At the r²SCAN level, interstitial S in RhSi [Pnma] (most stable site, S next to 1 Si and 3 Rh, host Si displaced off the lattice sites) shows a lowest of the three local vibrational mode energies of S (host atoms fixed) of 50 meV, a ħω_2 of S in the frozen host (ω1 ≤ ω2 ≤ ω3) of 57 meV and an energy of the highest of the three local vibrational modes of S in a frozen host lattice of 58 meV.